DFT results

compound, space group, system, functional, remark, result
Ruddlesden-Popper Sr4Ti3O10 with 1 Ca for Sr in 2 formula units, -, "stress-free, space group P1, the ideal Ruddlesden-Popper cell's axes a ≤ b", DFT-LDA, not checked against measurements; includes local shifts around the defects, average a-axis polar displacement of titanium atoms 0.004 Å; mean polar off-centring of titanium along the b axis 0.019 Å; mean polar off-centring of titanium along the c axis 0.002 Å
monoclinic ZrO2, P21/c, "Ge on Zr's site next to Si on Zr's site, charge +1, spin 1/2, about C1 symmetry, nucleus: Zr with 7 O at 2.04 to 2.27 Å, 2.25 Å from the atom with the most spin", hybrid DFT (HSE06), -, Voronoi atomic spin population ρ -0.004 electrons; PAW-sphere s spin population of the atom -0.001 electrons; d-projected spin magnetization within the atom's PAW sphere -0.003 electrons
H interstitial in amorphous In-Ti-O (In:Ti = 5:1), -, "N = 155 atoms, sample 3", HSE06 (relaxed in HSE06) + transition-state theory with r2SCAN prefactors, "a learned potential made the glass; the activation energy is too high, to judge by measurements on In-Ga-Zn oxides", "activation energy for defect diffusion (charge +1, 100–400 °C) 1.29 eV; log₁₀(D₀ / cm² s⁻¹) for charge state +1, 100–400 °C -1.9"
short-circuited Ru(0001)/Hf0.5Zr0.5O2(111)/Ru(0001) capacitor with a polar Pca2_1 film, -, "6 cation planes thick, ordered alloy, hcp Ru strained to fit the film, abrupt single-domain model, polarization counted from cubic fluorite, with Mg in place of all the outermost cations and 1 O removed for each outermost cation at its top interface, polarized away from the top interface", PBEsol on r2SCAN+rVV10 geometries, the same calculation in HSE06 missed its lab check, Schottky barrier for electrons Φ_Bn (P away from the contact) 2.55 eV; electron Schottky barrier height with polarization pointing toward the interface 1.68 eV; depth of the valence-band maximum below the electrode Fermi level (P away from the interface) 1.45 eV; φ_Bp at the interface where P points from the film into the electrode 2.31 eV
zircon-type ZrSiO4, -, substitutional La on the Zr site (La_Zr), DFT (r2SCAN), -, "d_min(La–O), q = 0 2.29 Å; distance of the La atom from the lattice site, charge 0 0.03 Å"
reaction Rh(cod)(Cp)* + O* → Rh(cyclo[CCH2CH2CHCHCH2CH2CH])(Cp)* + OH* on Rh(211) precovered with 7.9 O per nm², -, "1.78 nm² cell, cod: 1,5-cyclooctadiene", RPBE//rev-vdW-DF2, "the surface itself rearranges; the layer rearranges into a higher form than its reference, and a lower one may exist; an adsorbate's ring lies on the surface, and has nearly left its metal; the barrier may be too high, as the path starts above the reactants' lowest state", activation energy relative to the separately adsorbed reactants 0.98 eV
deposition of solid W by W(C6H6)2(g) + 6 O2(g) → W(s) + C6H6(g) + 6 CO2(g) + 3 H2(g), -, -, rev-vdW-DF2, "this method missed its lab check, putting depositions too far uphill", "ΔE_rxn (electronic) -26.06 eV; Gibbs reaction energy at 200 °C, all gases at 1 bar each -28.09 eV; Gibbs reaction energy at 300 °C, all gases at 1 bar each -28.45 eV; Gibbs reaction energy at 400 °C, all gases at 1 bar each -28.82 eV"
perovskite BaZrO3 supercell of 8 formula units with 2 O replaced by N and another 1 O removed, -, "stress-free Pm cell, most stable ordering found, pseudocubic frame with a ≤ b ≤ c, single-domain state at 0 K, strain held fixed", r2SCAN+rVV10 with PBEsol's Born charges and ε∞, not checked against measurements; functionals disagree on whether it's polar, large-signal permittivity along a over ±1 MV/cm 39.4; a-axis polarisation induced by a field of 1 MV/cm 3.40 μC cm⁻²; energy storage density at 1 MV/cm along the a axis 1.69 J/cm³